Task: estimate the result of a mean-field microkinetic model on rev-vdW-DF2 (worse than guessing on published processes) for thermal ALD of TiSi2 on Si/Ti-terminated C54-TiSi2(131) (axes a < b < c) from Ti(N(CH3)2)3Cp, then SiH2I2 (doses: 10 Pa for 2 s then 100 Pa for 10 s, with 5 s purges) (remark: this model missed its lab check; the precursor already loosens a ligand as it lands; the model has no sink for the precursor's carbon, so any that stays limits growth; saturation is unsure, as dense layers rebuild the surface; no growth of TiSi2, with solid SiC favoured; that may be false, as this functional puts deposition too far uphill).
Answer: net Si growth per cycle (400 °C) 0.00 atoms/nm² and net Ti growth per cycle (400 °C) 0.00 atoms/nm²